- Ca<sub>2</sub>NI (space group R-3m), neutral Va<sub>N</sub> defect, supercell of 28 atoms: GGA-PBEsol (remark: doubtful: the moment doesn't fit the electron count, so bands are partly filled on this k-mesh) calculated max. energy gap near E<sub>F</sub> 0.858 eV, calculated energy gap between occupied and unoccupied states 0.000 eV
- (010)-oriented InAlO<sub>3</sub> surface (space group Cc), film 12.3 angstroms in thickness: GGA-PBE surface formation energy 1.15 J/m^2
- β-ZrSi (space group Cmcm): GGA-PBE (remark: doubtful: it includes the strain energy of another functional's geometry) enthalpy of formation -0.94 eV atom⁻¹; vs experimental value: ZrSi (phase not stated): formation enthalpy = -147.8 kJ/mol
- Ge<sub>4</sub>H, isolated sheet, outermost H replaced by Br: LDA (remark: doubtful) work function 5.27 eV
- Cs<sub>4</sub>Sb<sub>3</sub>P<sub>3</sub> (space group Cm): PET-OMat-S (machine-learned potential) G<sub>H</sub> 4.44 GPa, Hill Young's modulus E<sub>H</sub> 11.35 GPa, ν<sub>H</sub> 0.279, longitudinal wave velocity of the polycrystalline aggregate 1.999 km/s, transverse acoustic velocity v<sub>T</sub> in polycrystalline form 1.106 km/s, Debye temperature from elastic constants 102.9 K
- low cristobalite (SiO<sub>2</sub>), (001) slab, film 5.3 angstroms in thickness: SCAN IP 8.40 eV; vs experimental value: SiO2 (amorphous): ionisation energy = 9.4 eV
- HfZrTi2O8 (space group I-4m2), (100) surface, 10.2 Å film: GGA-PBE mean NN distance 1.866 Å, slab thickness d between the centres of the outermost atoms 9.186 Å, min. internuclear distance 1.786 Å
- Mg<sub>6</sub>S<sub>2</sub>Se<sub>3</sub>Te (space group P3m1), neutral Va<sub>Se</sub> defect (site 3 of 3), 48-atom cell, μ<sub>i</sub> = μ<sub>i</sub>(pure element): AM05 (remark: doubtful: it includes the strain energy of another functional's geometry) E<sub>form</sub> 3.94 eV
- HfW2CrN2 (space group P4mm), (110) surface, 8.6 Å film: GGA-PBEsol (remark: doubtful) density of states N(E) averaged over approximately E<sub>F</sub> ± 0.2 eV 0.412 states/eV per atom
- demicheleite-(Br) (BiSBr) (space group Pnma), Te<sub>Br</sub> defect, x_Te = 12.5%: HSE06+D3(BJ) calculated energy gap between occupied and unoccupied states 0.912 eV, net μ<sub>spin</sub> per cell 1 Bohr magnetons, maximum local spin moment 0.456 Bohr magnetons
- (110)-oriented chalcopyrite CuGaSe<sub>2</sub> surface (space group I-42d), film 5.9 angstroms in thickness: GGA-PBEsol IP 5.33 eV
- SnGeSi (space group Cm): revPBE+D3(BJ) (remark: doubtful: the gap is so narrow that the bands may be crossed or inverted) calculated minimum vertical band gap 0.293 eV
- In2Al3Ga3As8 (space group C2): GGA-PBEsol volume 24.2 A^3/atom
- RuRh (space group C2/m): GGA-PBE average distance from Ru to its 12 nearest neighbors 2.697 Å, average distance from Rh to its 12 nearest neighbors 2.702 Å
- α-PtO<sub>2</sub> (space group P-3m1), isolated sheet, 4-layer: HSE03 IP 8.06 eV
- (11-20)-oriented Ga<sub>2</sub>NP surface (space group P3m1), film 7.0 angstroms in thickness: r²SCAN calculated minimum vertical band gap 1.417 eV
- SiC (space group Cm), Ga substituting for Si (site 5 of 5), 1 in 15: GFN1-xTB (tight binding) (remark: doubtful: this method may have relaxed the cell to another structure than the given one) density of states N(E) averaged over approximately E<sub>F</sub> ± 0.4 eV 0.145 states/eV per atom
- Ge<sub>3</sub>Si (space group R3m), P<sub>Ge</sub> defect (next to 1 Ge and 3 Si), 1 in every 21 substituted: r²SCAN lattice parameter a 3.950 Å, lattice parameter c 19.38 Å, mean distance between the dopant and its 4 nearest neighbours 2.377 Å, lattice volume change on a per-atom basis -0.961 %
- Si<sub>2</sub>GeO<sub>6</sub> (space group C2): rigid-ion Morse (force field) volume 13.7 A^3/atom
- (001)-oriented HfZr<sub>2</sub>N<sub>3</sub> surface (space group I4/mmm), film 20.6 angstroms in thickness: LDA (remark: doubtful: it includes the strain energy of another functional's geometry) surface formation energy 1.86 J/m^2
- Fe2CoNi (space group P4/mmm): GGA-PBE density of states N(E) averaged over approximately E<sub>F</sub> ± 0.4 eV 0.992 states/eV per atom, spin polarisation of the electronic states near the Fermi level -40.34 %, maximum local spin moment 2.537 Bohr magnetons
- In2GaAlO6 (space group P-6m2), Sn substituting for In, 1 in 6: GGA-PBEsol energy of substitution 0.96 eV
- Ge<sub>2</sub>SeS, isolated sheet: r²SCAN IP 4.82 eV
- (111)-oriented L12 Ni<sub>3</sub>Pd surface (space group Pm-3m), film 6.3 angstroms in thickness: r²SCAN work function 4.74 eV